crystal	space group	method	result
orthorhombic O7 Ti2 Zn3	Cmc2_1	r²SCAN	percent a-axis strain at 1% volumetric strain 0.23; relative change in lattice constant b (%) for a volume expansion of 1% 0.41; per cent change in c-axis length for a unit-cell volume change of 1 per cent 0.36
tetragonal Cu2 Hg1 S4 Sn1	I-42m	r²SCAN	percent a-axis strain at 1% volumetric strain 0.33; per cent change in c-axis length for a unit-cell volume change of 1 per cent 0.34
Ga4SnSb2Se	I-42m	r2SCAN+rVV10	percent a-axis strain at 1% volumetric strain 0.33; per cent change in c-axis length for a unit-cell volume change of 1 per cent 0.34
triclinic Ba1 Cr2 O14 P4	P-1	r2SCAN+U	percent a-axis strain at 1% volumetric strain 0.26; relative change in lattice constant b (%) for a volume expansion of 1% 0.24; per cent change in c-axis length for a unit-cell volume change of 1 per cent 0.47
Pd4Se	P-421c	r²SCAN	percent a-axis strain at 1% volumetric strain 0.32; per cent change in c-axis length for a unit-cell volume change of 1 per cent 0.37
tetragonal H2 Li2 Pd1	I4/mmm	r²SCAN	percent a-axis strain at 1% volumetric strain 0.37; per cent change in c-axis length for a unit-cell volume change of 1 per cent 0.27
rhombohedral magnesium indium selenide (MgIn2Se4)	R-3m	r2SCAN+rVV10	percent a-axis strain at 1% volumetric strain 0.24; per cent change in c-axis length for a unit-cell volume change of 1 per cent 0.53
Sn2Nb2O7	C2/m	r²SCAN	percent a-axis strain at 1% volumetric strain 0.02; relative change in lattice constant b (%) for a volume expansion of 1% 0.83; per cent change in c-axis length for a unit-cell volume change of 1 per cent 0.16
AgFeS2	I-42d	r²SCAN	percent a-axis strain at 1% volumetric strain 0.27; per cent change in c-axis length for a unit-cell volume change of 1 per cent 0.46
rhombohedral Ca1 Mn2 O6 Sn1	R3	r2SCAN+U	percent a-axis strain at 1% volumetric strain 0.22; per cent change in c-axis length for a unit-cell volume change of 1 per cent 0.56
hexagonal As4 Rh6 Yb1	P-6m2	r²SCAN	percent a-axis strain at 1% volumetric strain 0.31; per cent change in c-axis length for a unit-cell volume change of 1 per cent 0.37
Nb3Au2	I4/mmm	r²SCAN	percent a-axis strain at 1% volumetric strain 0.33; per cent change in c-axis length for a unit-cell volume change of 1 per cent 0.34
orthorhombic gadolinium sesquisulfide (Gd2S3)	Pnma	r²SCAN	percent a-axis strain at 1% volumetric strain 0.42; relative change in lattice constant b (%) for a volume expansion of 1% 0.25; per cent change in c-axis length for a unit-cell volume change of 1 per cent 0.33
monoclinic K2(HCO3)F·H2O	P2_1/m	r²SCAN	percent a-axis strain at 1% volumetric strain 0.19; relative change in lattice constant b (%) for a volume expansion of 1% 0.52; per cent change in c-axis length for a unit-cell volume change of 1 per cent 0.25
tetragonal Ba4 In2 Se5 Te2	P4/mbm	r2SCAN+rVV10	percent a-axis strain at 1% volumetric strain 0.37; per cent change in c-axis length for a unit-cell volume change of 1 per cent 0.27
LaSbF8	P21/m	r²SCAN	percent a-axis strain at 1% volumetric strain 0.61; relative change in lattice constant b (%) for a volume expansion of 1% 0.22; per cent change in c-axis length for a unit-cell volume change of 1 per cent 0.26
tetragonal strontium metatantalate (SrTa2O6)	P4/mmm	r²SCAN	percent a-axis strain at 1% volumetric strain 0.34; per cent change in c-axis length for a unit-cell volume change of 1 per cent 0.32
monoclinic indium metaphosphate (InP3O9)	Cc	r²SCAN	percent a-axis strain at 1% volumetric strain 0.30; relative change in lattice constant b (%) for a volume expansion of 1% 0.20; per cent change in c-axis length for a unit-cell volume change of 1 per cent 0.31
monoclinic Ni4 O5 Zn1	C2/m	r2SCAN+U	percent a-axis strain at 1% volumetric strain 0.33; relative change in lattice constant b (%) for a volume expansion of 1% 0.33; per cent change in c-axis length for a unit-cell volume change of 1 per cent 0.34
rhombohedral Gd3 O6 Y1	R-3	r²SCAN	percent a-axis strain at 1% volumetric strain 0.32; per cent change in c-axis length for a unit-cell volume change of 1 per cent 0.36
rutile tantalum dioxide	P4_2/mnm	r²SCAN	percent a-axis strain at 1% volumetric strain 0.30; per cent change in c-axis length for a unit-cell volume change of 1 per cent 0.39
tetragonal La1 Ru2 Si2	I4/mmm	r²SCAN	percent a-axis strain at 1% volumetric strain 0.20; per cent change in c-axis length for a unit-cell volume change of 1 per cent 0.59
HfVGe	P4/nmm	r²SCAN	percent a-axis strain at 1% volumetric strain 0.36; per cent change in c-axis length for a unit-cell volume change of 1 per cent 0.28
FeB4	Pnnm	r²SCAN	percent a-axis strain at 1% volumetric strain 0.44; relative change in lattice constant b (%) for a volume expansion of 1% 0.20; per cent change in c-axis length for a unit-cell volume change of 1 per cent 0.36
orthorhombic As1 In4 P3	Amm2	r2SCAN+rVV10	percent a-axis strain at 1% volumetric strain 0.34; relative change in lattice constant b (%) for a volume expansion of 1% 0.34; per cent change in c-axis length for a unit-cell volume change of 1 per cent 0.32
wurtzite indium phosphide	-	r2SCAN+rVV10	percent a-axis strain at 1% volumetric strain 0.34; per cent change in c-axis length for a unit-cell volume change of 1 per cent 0.32
La3Pd4Ge4	Immm	r²SCAN	percent a-axis strain at 1% volumetric strain 0.59; relative change in lattice constant b (%) for a volume expansion of 1% 0.26; per cent change in c-axis length for a unit-cell volume change of 1 per cent 0.14
orthorhombic barium thioaluminate (BaAl2S4)	Cccm	r2SCAN+rVV10	percent a-axis strain at 1% volumetric strain 0.19; relative change in lattice constant b (%) for a volume expansion of 1% 0.42; per cent change in c-axis length for a unit-cell volume change of 1 per cent 0.39
NH4ZnBP2O8	P-1	r²SCAN	percent a-axis strain at 1% volumetric strain 0.34; relative change in lattice constant b (%) for a volume expansion of 1% 0.15; per cent change in c-axis length for a unit-cell volume change of 1 per cent 0.40
trigonal Ba3 O6 Sn2 Sr1	P-3m1	r²SCAN	percent a-axis strain at 1% volumetric strain 0.35; per cent change in c-axis length for a unit-cell volume change of 1 per cent 0.30
orthorhombic Cr1 O5 P1	Pnma	r2SCAN+U	percent a-axis strain at 1% volumetric strain 0.51; relative change in lattice constant b (%) for a volume expansion of 1% 0.02; per cent change in c-axis length for a unit-cell volume change of 1 per cent 0.46
tetragonal Cu1 Ga1 Hg2 Te4	I-42m	r2SCAN+rVV10	percent a-axis strain at 1% volumetric strain 0.35; per cent change in c-axis length for a unit-cell volume change of 1 per cent 0.30